Simulation summary

PBE gives Ce2CoAgIn [Pmc21] (-2% biaxial strain in the (100) plane) a lattice constant a of 3.848 Å, a lattice constant b of 7.563 Å, a lattice constant c of 7.716 Å, a density of 8.311 g/cm³, a mean distance to the nearest neighbour of 2.721 Å and a shortest distance from Co to its first shell of neighbours of 2.614 Å. r²SCAN predicts that rhombohedral ordered Sn₀.₃Si₀.₇ [R3m] (biaxially strained by -2.4% in the (0001) plane) has a lattice constant a of 3.991 Å, a lattice constant c of 50.81 Å, a density of 3.929 g/cm³, a mean distance to the nearest neighbour of 2.426 Å, a shortest distance from Sn to its first shell of neighbours of 2.512 Å and a longest distance from Sn to its first shell of neighbours of 2.604 Å.